Formula	System	Theory	Remark	Electronic adsorption energy ΔE_ads, exothermic negative [eV]
MoOCl4 adsorbed on fluorinated monoclinic HfO2(-111), with 18.3 F per nm²	coverage 0.76 per nm², intact	r²SCAN+rVV10	not checked against measurements; the surface is metastable, as it has a lower form	-0.77